crystal  case  functional  remark  lower limit of log10 of the uptake-rate ratio Pt(111)/SiO2 at 550 °C  upper end of the range of log10(rate on Pt(111) / rate on SiO2) for uptake at 550 °C
pair of bare Pt(111) and, as its reference, amorphous SiO2 with 4.1 OH/nm²  initial uptake of MoCl5 after the inhibitor trimethoxy(propyl)silane (100 Pa; a full layer wherever it stays), precursor partial pressure 10 Pa  transition-state theory on optB88-vdW//r2SCAN+rVV10 (no better than guessing on published processes)  r2SCAN+rVV10 missed its lab check on sticking probabilities; first steps on ideal surfaces, not a film's selectivity; one patch of a glass that a learned potential made; the limits are for a further step that takes 1 s or no time; the slab has a lower form; this approach missed its lab check on selectivity; uptake on Pt(111) is rough; uptake on SiO2 may be too low  -2.0  1.0